First-principles data

At the DFT (PBE) level, monoclinic TiHfC₂ in #12 shows a mean nearest-neighbour (NN) distance of carbon for a coordination number of 6 of 2.253 Å. According to DFT (PBE), monoclinic Nb₂TaC₃ in #8 has a mean nearest-neighbour (NN) distance of carbon for a coordination number of 6 of 2.276 Å.